GaN(0001), with three F for every four top Ga atoms, top Ga atom (originally bonded to 3 N and 3 F) carrying 3 NMe2 (the surface has 3 F fewer), 1.40 nm² cell
functional: r2SCAN+rVV10
remark: a state may be metastable; includes a rearrangement of the surface; the polar slab has an unscreened field
Bader net atomic charge (NAC) of Ga: 1.78 e
overall QTAIM (Bader) charge of the ligands: -1.33 e
outward relaxation of the Ga atom: 2.49 Å
no. of Ga-surface bonds left: 0